DFT (PBEsol) gives AgZnIn (space group F-43m, cubic) a density of electronic states g(E) within roughly 0.2 eV on either side of the Fermi level of 0.344 states/eV per atom, an average electron speed at the Fermi level of 12.58 10⁵ m/s, a shear modulus (VRH average) of 9.22 GPa, an isotropic Young's modulus in the Voigt–Reuss–Hill (VRH) scheme of 26.47 GPa, a C11 of 77.29 GPa and a C12 of 65.47 GPa.
HSE06 hybrid DFT predicts that CaScZn4 (space group Pmmm, orthorhombic) ((001) in-plane biaxial strain of +2%) has a calculated bandgap of 0.00 eV.
HSE06 hybrid DFT predicts that MgAu2Al (space group P4/mmm, tetragonal) has a density of electronic states g(E) within roughly 0.2 eV on either side of the Fermi level of 0.229 states/eV per atom, an average electron speed at the Fermi level of 12.93 10⁵ m/s, a shear modulus (VRH average) of 32.24 GPa, an isotropic Young's modulus in the Voigt–Reuss–Hill (VRH) scheme of 88.23 GPa, a C11 of 179.4 GPa and a C12 of 56.15 GPa.
r2SCAN+rVV10 predicts that InGa3Al2P6 (space group C222, orthorhombic) (remark: doubtful: it includes the strain energy of another functional's geometry) has an enthalpy of formation of -0.54 eV atom⁻¹.
PET-OMat-S (machine-learned potential) predicts that InGaNSb (space group Pmn2_1, orthorhombic) has a min. optical phonon freq. at Γ (imag. as negative) of 48.70 1/cm.
optPBE-vdW predicts that Fr5CuO2Po (space group P4/mmm, tetragonal) (remark: doubtful: the gap is so narrow that the bands may be crossed or inverted) has a calculated bandgap of 0.04 eV.
HSE06 hybrid DFT predicts that W3MoCo2 (space group Fmm2) has a calculated bandgap of 0.00 eV.
AM05 predicts that ordered PbZn1.5Cd0.5O3 (space group C2, monoclinic) has a CBM effective mass of 0.93 m0.
HSEsol+SOC predicts that MgHgBeS3 (space group Imm2, orthorhombic) has a min. optical phonon freq. at Γ (imag. as negative) of 44.38 1/cm.
DFT (PBEsol) gives LiScAuIn (space group F-43m, cubic) a bulk modulus B of 93 GPa.
r2SCAN+D3(BJ) gives Al2TeSeAt2 (space group P-1) a highest Gamma-point phonon wavenumber of the calculated cell of 401.7 1/cm and an alloy formation enthalpy from the C2/m parent compounds AlSeAt and AlTeAt of 3.457 meV atom⁻¹.
HSE06 hybrid DFT gives Ca3Hf2ZrSb6 (space group Cm, monoclinic) an enthalpy of formation of -0.84 eV atom⁻¹.